DFT results

TASK run on (V_O + 2H) defect near the interface of orthorhombic Hf0.5Zr0.5O2(100) on an amorphous Al2O3 layer, 0.7 angstroms inside the Al2O3 (amorphous) from interface 1 (remark: one site in one model; the passivant doesn't stay bonded at the defect; the same calculation in HSE06 missed its lab check) finished: transition level above valence band of orthorhombic Hf0.5Zr0.5O2 (+4/+2) = 1.97 eV
TASK run on single oxygen vacancy near the interface between (100)-oriented orthorhombic Hf0.5Zr0.5O2 and the amorphous SiO2 beneath it, 5.7 angstroms inside the SiO2 (amorphous) from interface 1 (remark: one site in one model; includes a wider rearrangement of the stack; the same calculation in HSE06 missed its lab check) finished: transition level above valence band of orthorhombic Hf0.5Zr0.5O2 (+2/0) = 3.11 eV